bare Pt(111) surface, reaction Me* → CH2* + H* (ligand's decomposition on a metal; following CH4 → Me* + H), 1.07 nm² cell
functional: r2SCAN+rVV10
remark: its electronic state is in doubt
Bader charge of the reacting Pt atom at the transition state: 0.07 e
Bader charge of the reacting C atom at the transition state: -0.18 e
Bader charge of the reacting H atom at the transition state: 0.07 e